Crystal & Space group & Method & Net magnetic moment [μB/atom] \\
\hline
monoclinic RbGaS2 & C2/c & GGA-PBE & 0.0 \\
monoclinic LiPd2F5 & C2/c & r²SCAN & 0.0 \\
CaMg2(SO4)3 & P63/m & r²SCAN & 0.0 \\
cubic CsAuF4 & Pm-3m & r²SCAN & 0.0 \\
tetragonal CuGaI2 & I4/mcm & r2SCAN+rVV10 & 0.0 \\
orthorhombic NaCa2N6 & Immm & r²SCAN & 0.0 \\
Pb2O3 & P21/c & r²SCAN & 0.0 \\
orthorhombic Ti2N2ICl & Pmmn & r²SCAN & 0.0 \\
monoclinic CsGeBr2Cl & Cm & rev-vdW-DF2 & 0.0 \\
triclinic SbONCl8 & P1 & r2SCAN+D4 & 0.0 \\
orthorhombic CaI2 & Pnnm & r2SCAN+rVV10 & 0.0 \\
orthorhombic TlFeS2 & Ima2 & r²SCAN & 0.0 \\